{"formula": "isolated slab with 8 metal-atom layers built from bulk P42/nmc HfO2 in the (110) orientation", "case": "indexed to lattice parameters 3.6, 3.6 and 5.2 Å, clean slab with relaxed in-plane lattice vectors, areas of the bulk-truncated slab", "xc": "r²SCAN+rVV10", "remark": "not checked against measurements", "effective coordination number in cation layer 1 (counted from the surface, mean of both faces)": 4.8, "effective coordination number in cation layer 2 (counted from the surface, mean of both faces)": 6.3, "effective coordination number in cation layer 3 (counted from the surface, mean of both faces)": 7.0, "effective coordination number in cation layer 4 (counted from the surface, mean of both faces)": 7.0}